DFT results

When the Co-Ni compound Co3Ni [P63/mmc, #194] is calculated with r2SCAN with the RPA's correction, the RPA-corrected average energy of a set of vacancies is 2.07 eV.
We ran r2SCAN with the RPA's correction on the Ti-Pt-Ga compound TiPt5Ga [P4/mmm, #123] and found that its RPA-corrected average energy of a set of vacancies is 1.84 eV.
When zirconium tantalum silicide (Zr2TaSi2) [P4/mbm, #127] is calculated with r2SCAN with the RPA's correction, the RPA-corrected average energy of a set of vacancies is 3.35 eV.
When the La-Hg-Bi compound LaHg2Bi [P4/mmm, #123] is calculated with r2SCAN+rVV10 with the RPA's correction, the RPA-corrected average energy of a set of vacancies is 0.99 eV.